{"compound": "YMnRhGe₂", "space_group": "I4̄m2, No. 119", "method": "r²SCAN", "compression modulus [GPa]": 121}
{"compound": "Zr₃Ir", "space_group": "Cmcm, No. 63", "method": "r²SCAN", "optical reflectivity R at 450 nm [%]": 55, "optical reflectivity R at 550 nm [%]": 57, "optical reflectivity R at 633 nm [%]": 59, "optical reflectivity R at 650 nm [%]": 59}